DFT results

crystal & symmetry & case & theory & remark & result \\
\hline
ordered Sc0.5Ga0.5N & R-3m & under uniaxial strain of +1.6% in the [11-20] direction & SCAN+rVV10 & - & total energy per atom referenced to zero strain 1.790 meV per atom; axial stress under uniaxial loading (tensile positive) 4.120 GPa \\
beta-selenium(IV) oxide & - & +1.6% biaxial (001) strain at constant perpendicular cell length & HSE06+D3(BJ) & without LO-TO splitting & ω_max(Γ) 967 cm^-1 \\